Formula, Space group, System, Theory, Unit-cell edge length a [Å], Cell length b [Å], Unit-cell parameter c [Å], Theoretical density [g cm⁻³], Average nearest-neighbour interatomic distance [Å], Distance from oxygen to the closest atom in its first coordination shell [Å], observed
monoclinic ordered Zr0.5Ti0.5O2, P2/c, -2% biaxial strain in the (010) plane, r2SCAN meta-GGA, 4.809, 5.312, 4.951, 5.377, 1.911, 1.841, "unstrained Zr0.5Ti0.5O2 (orthorhombic, Pbcn): density 5.15 g/cm³ (theoretical density from unit cell)"